DFT results

r2SCAN+rVV10 on rev-vdW-DF2 geometries gives an ordered monolayer of the thiol C4H10S (R-SH → RS* + ½ H2, R = butyl) on bare Cu(100) (remark: not checked against measurements; without the metal adatoms that real thiolates bind; a small difference, which magnifies errors) a reaction energy per added molecule (on going from 3.94 to 4.51 per nm², negative if favourable) of -1.8 eV and a reaction energy per added molecule (on going from 4.51 to 5.26 per nm², negative if favourable) of -1.7 eV.